Calculated properties

Calculations on BaYCo4O7 in Cmc2_1 with r²SCAN+U yield an O 2p orbital occupancy per atom of 5.2 and a centroid of the occupied O 2p PDOS (E_VBM = 0) of -3.22 eV. With r²SCAN+U, we obtain for Cu2CmO4 in I41/a an O 2p orbital occupancy per atom of 4.9 and a centroid of the occupied O 2p PDOS (E_VBM = 0) of -3.07 eV. Calculations on C12H6MnN2O4 in C2/c with r²SCAN+rVV10 yield a Mn 3d orbital occupancy per atom of 5.2, a centroid of the occupied Mn 3d PDOS (E_VBM = 0) of -1.64 eV, a C 2p orbital occupancy per atom of 2.4, a centroid of the occupied C 2p PDOS (E_VBM = 0) of -6.15 eV, an O 2p orbital occupancy per atom of 4.7 and a centroid of the occupied O 2p PDOS (E_VBM = 0) of -4.51 eV. With r²SCAN, we obtain for 24R-SiC in R3m a Si 3p orbital occupancy per atom of 2.0, a C 2p orbital occupancy per atom of 3.8 and a centroid of the occupied C 2p PDOS (E_VBM = 0) of -3.65 eV. With r²SCAN, we obtain for ScMg3Rh3 in Cmmm a Sc 3d orbital occupancy per atom of 1.8, an occupied Sc 3d band center relative to the Fermi level of -2.34 eV, a Rh 4d orbital occupancy per atom of 8.8 and an occupied Rh 4d band center relative to the Fermi level of -2.18 eV. Calculations on Pd3Te2Se2 in C2/m with r²SCAN yield a Se 4p orbital occupancy per atom of 4.4 and an occupied Se 4p band center relative to the Fermi level of -3.34 eV. Calculations on C14H9CuN6S in P-1 with r²SCAN+rVV10 yield a H 1s orbital occupancy per atom of 0.6, a centroid of the occupied H 1s PDOS (E_VBM = 0) of -6.96 eV, a S 3p orbital occupancy per atom of 4.3 and a centroid of the occupied S 3p PDOS (E_VBM = 0) of -4.13 eV. With r²SCAN, we obtain for Co in P6/mmm a Co 3d orbital occupancy per atom of 7.8 and an occupied Co 3d band center relative to the Fermi level of -2.74 eV.